Calculated properties

formula & system & theory & remark & thermochemical threshold energy at 0 K [eV] \\
\hline
the gas-phase dissociative ionization e⁻ + Co(MeCp)(chd) → Co(MeCp) + chd⁺ + 2 e⁻ & chd: 1,3-cyclohexadiene & PBE0-D3(BJ)//ωB97X-D3(BJ) & not checked against measurements; the double hybrid and the other functionals disagree & 10.31 \\
gas-phase dissociative ionization e⁻ + Pd(MeCp)(allyl) → Pd(allyl) + MeCp⁺ + 2 e⁻ & - & PBE0-D3(BJ)//ωB97X-D3(BJ) & not checked against measurements; a ground state's spin is unsure & 10.94 \\
gas-phase ion-pair formation e⁻ + YCl2(NMe2) → YCl(NMe2)⁺ + Cl⁻ + e⁻ & - & r²SCAN-D4//ωB97X-D3(BJ) & not checked against measurements & 7.50 \\
the gas-phase dissociative ionization e⁻ + PCl2(OtBu) → PCl2⁺ + OtBu + 2 e⁻ & - & CCSD(T)//ωB97X-D3(BJ) & not checked against measurements & 12.35 \\